Computed values

CCSD(T)//ωB97X-D3(BJ) predicts that the gas-phase dissociation SiF(OMe)2 → Si(OMe)2 + F (remark: not checked against measurements) has a bond dissociation energy D_0 of 4.52 eV.
ωB97M-V//ωB97X-D3(BJ) predicts that the gas-phase bond fission of ICl₃ yielding ICl₂ + Cl (remark: not checked against measurements) has a bond dissociation energy D_0 of 1.58 eV.